## ScIn2GaN4 (space group P3m1), tin-on-gallium substitution, 1 in 4
PBEsol results
lattice parameter along the a axis: 3.470 angstrom
c lattice constant: 11.09 angstrom
mean distance between the dopant and its 4 nearest neighbours: 2.137 angstrom
relative change in volume per atom: 2.261 %

## GeSiN2O (space group Cc)
LDA results
lattice parameter along the a axis: 9.107 angstrom
lattice parameter b: 5.624 angstrom
c lattice constant: 4.969 angstrom
density ρ: 3.778 g/cm³
average distance from each atom to its closest neighbor: 1.695 angstrom
cell angle beta (conventional cell): 90.80 deg

## ScAlGaN3 (space group C2/c)
PBE results
lattice parameter along the a axis: 5.197 angstrom
lattice parameter b: 9.259 angstrom
c lattice constant: 5.236 angstrom
density ρ: 5.093 g/cm³
average distance from each atom to its closest neighbor: 2.083 angstrom
cell angle beta (conventional cell): 108.1 deg

## LiMoN2 (space group Cm), ruthenium-on-molybdenum substitution, under +2% of biaxial strain in the (10-10) plane (on the ordered crystal's own axes), 25% Ru
PBE results
lattice parameter along the a axis: 4.918 angstrom
lattice parameter b: 2.960 angstrom
c lattice constant: 5.696 angstrom
mean distance between the dopant and its 6 nearest neighbours: 2.094 angstrom
relative change in volume per atom: -1.425 %